First-principles data

Task: estimate the r2SCAN result for Zn2GeSiAs4 in I-42m, tetragonal (evaluated at temperature T = 300 K).
Answer: a-axis lattice thermal conductivity of a single 100 nm grain 9.5 W/(m·K), lattice contribution to the thermal conductivity along b within one grain of size 100 nm 9.5 W/(m·K) and phonon thermal conductivity in the c direction inside one 100 nm grain 6.7 W/(m·K)